Computed values

1. orthorhombic Pbcn (No. 60) HfO₂ with Ca on 3.12% of the cation sublattice, compensating vacancies on 1.56% of the O sublattice and uncompensated vacancies on another 3.12% of the O sublattice, stress-free, one quasi-random Hf31CaO61 cell: r2SCAN+rVV10 (remark: not checked against measurements) energy relative to the polar o-phase (Pca2_1) 102.6 meV per formula unit
2. P21/c monoclinic phase of Hf₀.₅Zr₀.₅O₂ with Ge dopants on 3.12% of cation sites and Ce co-dopants on 3.12%, stress-free, one quasi-random Hf15Zr15GeCeO64 cell: r2SCAN+rVV10 (remark: not checked against measurements) energy relative to the polar o-phase (Pca2_1) -28.0 meV per formula unit